Calculated properties

aqueous [Fe(C6H5O7)(OH)(H2O)2]⁻ ion, octahedral, sextet, ligand bound by 1 alcohol O and 2 carboxyl O, protonated at carboxyl O; ligand, in any protonation state: citrate by ωB97M-V/SMD//B3LYP-D4 with no outer waters → q_IAO(Fe) 1.87 e, intrinsic atomic orbital charge on the citrate ligand -2.39 e, OH ligand charge (IAO) -0.66 e, average H2O ligand charge (IAO) 0.09 e, net atomic charge of the most positive H from IAO population analysis 0.435 e, N_α − N_β on Fe 4.28
monocation [FeF(H2O)5]⁺ in water solution, octahedrally coordinated, four unpaired electrons, S = 2 by ωB97M-V/SMD//B3LYP-D4 with no outer waters → q_IAO(Fe) 1.43 e, F ligand charge (IAO) -0.82 e, average H2O ligand charge (IAO) 0.08 e, net atomic charge of the most positive H from IAO population analysis 0.430 e, N_α − N_β on Fe 3.77